Q: What does r2SCAN meta-GGA give for Ag2Cu3F8 [C2/m]?
A: The a-axis length is 10.60 Å, the b lattice parameter is 5.865 Å, the length of lattice vector c is 5.759 Å, the mass density is 5.207 g/cm^3, the average nearest-neighbor distance ⟨dNN⟩ is 1.983 Å and the lattice parameter β (conventional cell) is 95.92 deg.

Task: estimate the r2SCAN meta-GGA result for RuGa2Al6 [P31m].
Answer: a-axis length 7.101 Å and length of lattice vector c 3.261 Å

Q: What does HSE06 hybrid DFT give for Mn substituting for Sc (site 2 of 2) in Ba3Sc4O9 [R-3m] (1 in 12)?
A: The a-axis length is 5.760 Å, the length of lattice vector c is 23.71 Å, the avg. dopant–NN distance (6 neighbors) is 2.046 Å and the relative change in volume per atom is -0.896 %.

Task: estimate the r2SCAN meta-GGA result for Ti5Ge2Si [Fmmm].
Answer: a-axis length 9.350 Å, b lattice parameter 9.350 Å and length of lattice vector c 11.58 Å

Task: estimate the r2SCAN meta-GGA result for Mg3Sc2Au2Zn [P-4m2].
Answer: a-axis length 4.691 Å and length of lattice vector c 6.751 Å

Q: What does r2SCAN+D3(BJ) give for sulfur-site chlorine in LuSBr [Pmmn] (1 out of 8)?
A: The a-axis length is 3.909 Å, the b lattice parameter is 5.289 Å, the length of lattice vector c is 7.919 Å, the avg. dopant–NN distance (4 neighbors) is 2.789 Å and the relative change in volume per atom is -1.418 %.

Q: What does r2SCAN meta-GGA give for Ti6Al2P [P-62m]?
A: The a-axis length is 7.147 Å, the length of lattice vector c is 3.295 Å, the mass density is 4.240 g/cm^3, the average nearest-neighbor distance ⟨dNN⟩ is 2.614 Å and the mean separation ⟨d⟩ between aluminum and its 11 closest neighbors is 2.840 Å.

Task: estimate the r2SCAN meta-GGA result for aluminum-site zinc in In4AlP4As [I-4m2] (1 out of 5).
Answer: a-axis length 4.135 Å, length of lattice vector c 29.34 Å, avg. dopant–NN distance (4 neighbors) 2.427 Å and relative change in volume per atom -0.066 %

Q: What does r2SCAN meta-GGA give for ZrFeRhGa [F-43m]?
A: The a-axis length is 6.153 Å.

Q: What does r2SCAN meta-GGA give for In3AlP3Sb [Pm]?
A: The a-axis length is 7.288 Å, the b lattice parameter is 4.200 Å and the length of lattice vector c is 7.335 Å.

Q: What does r2SCAN meta-GGA give for palladium-site nickel in Sc4Pd2AuIn [R-3m] (1 out of 8)?
A: The a-axis length is 4.765 Å, the length of lattice vector c is 23.50 Å, the avg. dopant–NN distance (14 neighbors) is 3.108 Å and the relative change in volume per atom is -0.668 %.

Q: What does DFT (PBEsol) give for Ir substituting for Co (11-fold site) in Co3Ga4 [R-3m] (1 in 12)?
A: The a-axis length is 4.022 Å, the length of lattice vector c is 19.34 Å, the avg. dopant–NN distance (11 neighbors) is 2.602 Å and the relative change in volume per atom is 1.859 %.